Calculated properties

Q: What does WC give for ordered Mg0.5Hg0.5SnAs2 (#82) (remark: without LO-TO splitting)?
A: The maximum zone-center phonon frequency (no LO-TO splitting) is 293 1/cm.

Task: estimate the PBEsol result for Fe5Mn2Ti (#139) (remark: doubtful: it relaxed to a cell whose proportions differ from the given one's by over 8%; without LO-TO splitting).
Answer: maximum zone-center phonon frequency (no LO-TO splitting) 324 1/cm

Task: estimate the MACE-MPA-0 (machine-learned potential) result for IrO4Pb2 (#139) (remark: without LO-TO splitting).
Answer: maximum zone-center phonon frequency (no LO-TO splitting) 609 1/cm

Task: estimate the r²SCAN result for CoPt (P4/nmm) (remark: without LO-TO splitting).
Answer: maximum zone-center phonon frequency (no LO-TO splitting) 261 1/cm